{"formula": "W2MoS6", "sg": "Cm", "case": "sheet, 2 layers", "xc": "WC", "remark": "doubtful", "valence band maximum below the vacuum level [eV]": 5.34}
{"formula": "L12 Zr3Al(111) slab", "case": "10.1 Å thin film", "xc": "BLYP", "calculated band gap [eV]": 0.00, "lab value": "bulk Zr3Al (Pm-3m): band gap = 0 eV (a metal, no gap)"}
{"formula": "MgZnO2", "sg": "P3m1", "case": "(11-20) surface, 9.9 Å film", "xc": "HSE06", "conduction band minimum below the vacuum level [eV]": 3.25}
{"formula": "Hg2AsI", "sg": "#160", "case": "neutral V_I, 28-site supercell", "xc": "PBE", "DOS within ~0.4 eV of E_F [states/eV per atom]": 0.192}